{"formula": "Sr2Cu", "sg": "I4/mmm", "case": "(110) surface, 8.0 Å film", "xc": "r2SCAN+D3(BJ)", "computed electronic band gap [eV]": 0.00}
{"formula": "(11-20)-oriented BaRhTeO6 surface", "sg": "P312, trigonal", "case": "5.2 Å thin film", "xc": "hybrid DFT (HSE06)", "highest spin moment of any atom [μ_B]": 0.411}
{"formula": "PtNi3CuAl3", "sg": "P4mm", "case": "Ag substituting for Pt, 1 in 4", "xc": "PET-OMat-S (machine-learned potential)", "ΔE_sub [eV]": 1.25}
{"formula": "RhNiCu4", "sg": "P4/mmm", "case": "(110) surface, 3.6 Å film", "xc": "mBEEF", "spin polarization around the Fermi energy [%]": -25.47, "highest spin moment of any atom [μ_B]": 1.074}